SCAN gives Ga substituting for Cr in Cr3Ge in Pm-3n (1 in 24) a DOS within ~0.4 eV of EF of 0.743 states/eV per atom.